Q: What does HSE06 with spin–orbit coupling give for the interface of InAs with GaAs<sub>1−x</sub>Sb<sub>x</sub> (x = 0.75), coherently strained to (001)-oriented GaSb?
A: The electron barrier from the first layer into the second layer is 0.580 eV, the hole barrier from the first layer into the second layer is -0.518 eV, the calculated energy gap of the first layer is 0.263 eV and the calculated energy gap of the second layer is 0.325 eV.

Task: estimate the r2SCAN with hybrid band edges result for the GaN–Hf<sub>0.7</sub>Ga<sub>0.3</sub>O<sub>1.13</sub>N<sub>0.48</sub> interface (remark: a learned potential made the glass).
Answer: valence band discontinuity (barrier for holes) 0.161 eV

Q: What does dielectric-dependent PBE0 give for amorphous Mg0.6Al0.4O1.2 on InGaP2 (remark: a learned potential made the glass; this method failed its lab check)?
A: The calculated band gap of the dielectric is 6.399 eV.

Task: estimate the HSE06 with spin–orbit coupling result for the interface of Al<sub>x</sub>Ga<sub>1−x</sub>Sb (x = 0.875) with InAs<sub>1−x</sub>P<sub>x</sub> (x = 0.0625), coherently strained to (001)-oriented Al<sub>0.875</sub>Ga<sub>0.125</sub>Sb.
Answer: electron barrier from the first layer into the second layer -1.417 eV, hole barrier from the first layer into the second layer 0.172 eV, calculated energy gap of the first layer 1.470 eV and calculated energy gap of the second layer 0.225 eV

Task: estimate the r2SCAN+rVV10 with HSE06 band edges result for the orthorhombic LiB<sub>3</sub>O<sub>5</sub>(100)/monoclinic HfS<sub>3</sub>(001) interface.
Answer: hole barrier from the film into the substrate -2.14 eV and electron barrier from the substrate into the film 4.34 eV

Task: estimate the r2SCAN+rVV10 with HSE06 band edges result for R-3c Ga2O3(0001) on F-43m AlSb(111)B.
Answer: hole barrier from the film into the substrate -3.74 eV and electron barrier from the substrate into the film -0.66 eV

Q: What does r2SCAN+rVV10 give for F-43m ZnS(110) on R3c BiFeO3(11-20)?
A: The work of separation per unit area is 1.06 J/m², the shortest nearest-neighbor distance across the interface is 1.95 Å and the dipole potential step across the interface is 1.29 eV.

Q: What does r2SCAN+rVV10 with HSE06 band edges give for Pm-3m LaAlO3(100) on Fm-3m BaO(100)?
A: The hole barrier from the film into the substrate is -0.56 eV and the electron barrier from the substrate into the film is 1.08 eV.